Calculated properties

Task: estimate the r2SCAN result for ZnAg4Pd5 (space group P4/mmm, #123).
Answer: volume 15.6 Å3/atom

Task: estimate the r2SCAN result for ZnBiBa2O6 (space group Fm-3m, #225).
Answer: ⟨q_Bader⟩(Ba) 1.60 e, ⟨q_Bader⟩(Bi) 2.53 e, ⟨q_Bader⟩(Zn) 1.48 e and ⟨q_Bader⟩(O) -1.20 e

Task: estimate the HSE06 result for NpTl3Cl6 (space group P21/c, #14).
Answer: computed E_gap 3.22 eV

Task: estimate the r2SCAN result for BiGa6In12 (space group P-1, #2).
Answer: Ga 4p orbital occupancy per atom 2.0, E_F-referenced center of mass of the occupied Ga 4p partial DOS -3.49 eV, Bi 6s orbital occupancy per atom 1.7, E_F-referenced center of mass of the occupied Bi 6s partial DOS -10.73 eV, Bi 6p orbital occupancy per atom 3.1 and E_F-referenced center of mass of the occupied Bi 6p partial DOS -2.66 eV

Q: What does r2SCAN give for MgCd2P2O8 (space group P-1, #2)?
A: The volume is 12.5 Å3/atom.

Task: estimate the r2SCAN result for Al4GaRh5 (space group P4/mmm, #123).
Answer: ε″ (interband, 0.5 eV) 13, ε″ (interband, 0.75 eV) 21, ε″ (interband, 1 eV) 21, ε″ (interband, 1.25 eV) 19, ε″ (interband, 1.5 eV) 17 and ε″ (interband, 2 eV) 13

Q: What does r2SCAN shifted to the HSE06 gap give for HgPbLi2F8 (space group C2/m, #12)?
A: The E_onset (direct absorption, α = 1/μm) is 4.26 eV, the computed E_onset − E_g is 0.65 eV, the E_onset (direct absorption, α = 10/μm) is 4.54 eV, the α at 589 nm (direct transitions only) is 0.00 per μm and the ideal solar cell efficiency η (thickness L = 0.5 μm, direct absorption) is 0.0 %.

Q: What does r2SCAN give for Zn4HfBa (space group P6/mmm, #191)?
A: The mean imaginary dielectric constant ε₂ due to interband transitions at wavelengths of 800 to 2500 nm is 22.

Task: estimate the HSE06 result for CuAg2BaF6 (space group P21/c, #14).
Answer: computed direct gap E_g^dir 3.74 eV

Task: estimate the r2SCAN result for In6Ni4Ca (space group I-42m, #121).
Answer: unscreened free-carrier plasma energy ħω_p 2.35 eV, smallest principal value of unscreened ħω_p 2.23 eV, energy of the lowest plasmon mode 11.93 eV, solar absorptivity of the opaque material 44 %, fraction of daylight transmitted by a 10-nm-thick film 16 % and hyperbolic window width 0.00 eV

Q: What does r2SCAN+U give for NiPd2O6Se (space group C2/c, #15)?
A: The Ni 3d orbital occupancy per atom is 8.2, the Ni 3d-band center vs. VBM (occupied states) is -3.62 eV, the Pd 4d orbital occupancy per atom is 8.1, the Pd 4d-band center vs. VBM (occupied states) is -3.48 eV, the Se 4p orbital occupancy per atom is 2.1 and the Se 4p-band center vs. VBM (occupied states) is -6.14 eV.

Task: estimate the r2SCAN result for AgPdBa2 (space group P21/m, #11).
Answer: reflectivity at 450 nm 40 %, reflectivity at 550 nm 45 %, reflectivity at 633 nm 44 % and reflectivity at 650 nm 45 %

Q: What does HSE06 give for C4H5N3O5 (space group P-1, #2)?
A: The computed direct gap E_g^dir is 3.67 eV and the computed SOC-corrected band gap is 3.61 eV.

Q: What does r2SCAN give for Ni3B (space group P21/m)?
A: The ⟨q_Bader⟩(Ni) is 0.04 e and the ⟨q_Bader⟩(B) is -0.11 e.

Task: estimate the r2SCAN+U+rVV10 result for MnCaTlCl6 (space group P-3, #147).
Answer: Tl 6s orbital occupancy per atom 1.5, Tl 6s-band center vs. VBM (occupied states) -3.83 eV, Tl 6p orbital occupancy per atom 1.0, Mn 3d orbital occupancy per atom 5.2, Mn 3d-band center vs. VBM (occupied states) -2.80 eV and Cl 3p orbital occupancy per atom 5.6

Q: What does HSE06 give for In2FeCl8 (space group C2/m, #12)?
A: The computed E_gap is 3.42 eV.